Computed values

compound & space group & functional & remark & single-crystal elastic constant C11 [GPa] & single-crystal elastic constant C12 [GPa] & single-crystal elastic constant C13 [GPa] & single-crystal elastic constant C33 [GPa] & single-crystal elastic constant C44 [GPa] \\
\hline
Hf$_{4}$CoAg & P4/mmm, no. 123 & SevenNet-l3i5 (machine-learned potential) & - & 167.2 & 102.3 & 113.5 & 169.8 & -40.18 \\
Sr3ZnO4 & I-42m & PET-MAD-S 1.6 (machine-learned potential) & doubtful: the cell is unstable against strain in DFT & 206.3 & 73.79 & 52.71 & 56.64 & 10.85 \\